{"formula": "amorphous gallium zinc oxide with an atomic Ga:Zn ratio of 1:5", "case": "Zn atom (with a share of the trapped electrons; neighbours O at 1.99, 1.99 and 2.00 Å; nearest metal Ga at 2.38 Å; 2.64 Å from the defect) at an O vacancy holding one H (charge -1; as H on metal; the missing O was bonded to 1 Ga and 3 Zn; nearest metals Ga at 1.7 Å, Zn at 1.8 Å, Zn at 2.3 Å, Zn at 2.6 Å and Zn at 3.1 Å)", "xc": "HSE06 ΔSCF on r2SCAN geometries", "remark": "not checked against measurements; a learned potential made the glass; it may ionize in a larger cell; metals trap two of the electrons, and in HSE06 such forms are almost never as stable as charge +1; without the cell's charged background, about 0.2 eV higher per unit of positive charge", "Zn 2p binding energy relative to the average for zinc in the defect-free film [eV]": -0.60}
{"formula": "amorphous indium zinc oxide with an atomic In:Zn ratio of 1:2", "case": "In atom (bonded to 5 O at 2.06 to 2.31 Å), quenched sample no. 5, free of defects", "xc": "r²SCAN", "remark": "such values missed their lab check, which had only other elements; a learned potential made the glass; the sign means little, as η is near 1", "¹¹⁵In quadrupolar coupling constant C_Q [MHz]": 229, "η (EFG)": 0.97}
{"formula": "amorphous Ga-Zn oxide (Ga:Zn = 1:2)", "case": "mean spectrum of 8 random O atoms, defect-free, quenched sample 5, 1 eV broadening, energy scale calibrated to ZnO's measured peak", "xc": "r2SCAN with a full core hole", "remark": "such values missed their lab check; a learned potential made the glass", "photon energy at which the O K-edge absorption cross section first reaches 0.25 Mb [eV]": 532.40, "centroid energy of the O K-edge absorption spectrum between 528 and 548 eV [eV]": 538.66, "photon energy at the only peak of the oxygen K-edge X-ray absorption spectrum [eV]": 534.5}
{"formula": "Be on Ni's site in amorphous Ni55W45", "case": "mean over sites", "xc": "r²SCAN", "remark": "a learned potential made the glass", "μ(Be) [μ_B]": 0, "nearest-neighbor distance of Be [Å]": 2.23}